Calculated properties

Task: estimate the LDA result for face-centered cubic aluminum.
Answer: mean density of states in a window of roughly ±0.2 eV centred on EF 0.380 states/eV per atom and Fermi velocity averaged over the Fermi surface 14.97 10⁵ m/s

Task: estimate the HSE06@PBE result for monoclinic Bi2TlCsO4 [C2].
Answer: theoretical band gap Eg 3.4 eV